[r2SCAN meta-GGA] (101̄4)-oriented corundum-type O₃Rh₂ surface: surface energy per unit area = 1.94 J m⁻²